crystal	system	functional	remark	zero-point correction to the activation barrier (from an intermediate) [eV]
Si(100)-(2×1), with one Cl on each dimer atom	etch step Cl(g) → Cl (on its neighbour Si), with the surface's Ge-Si (the named bond) parted (the first reaction of Cl• near the Ge-Si dimer bond of (*Si)2(*SiCl)GeCl; Ge in place of the reacting Si atom), 1.18 nm² cell	r2SCAN+rVV10	its electronic state is in doubt; the etchant has already bound at the start; the path was followed in a higher electronic state; the saddle may be that of another motion	-0.03